Formula & Space group & Method & Calculated band gap [eV] \\
\hline
CsKZrF$_6$ & P312, trigonal & HSE & 8.91 \\